1. CaScNi$_2$As$_2$ (space group P$\bar{3}$m1, #164), fixed CaYNi$_2$As$_2$ cell: DFT (r2SCAN) (remark: doubtful) c-axis resistivity due to electron-phonon scattering at room temperature 812.1 micro-ohm cm
2. Ti$_3$V$_3$Al$_2$C$_4$ (space group P$\bar{3}$m1, #164), fixed Ti$_3$Ta$_3$Al$_2$C$_4$ cell: hybrid DFT (HSE06) mean density of states in a window of roughly ±0.4 eV centred on E$_F$ 0.331 states/eV per atom
3. Be3CdTe4 (space group P-43m): DFT (PBEsol) V/N 24.9 Å^3/atom
4. Zr3Ge3N8 (space group R-3m): PET-MAD-S 1.6 (machine-learned potential) Hill-averaged shear modulus G$_H$ 79.60 GPa, E$_{Hill}$ 212.2 GPa, single-crystal elastic constant C11 323.6 GPa, single-crystal elastic constant C12 161.3 GPa, single-crystal elastic constant C13 135.4 GPa, single-crystal elastic constant C33 393.8 GPa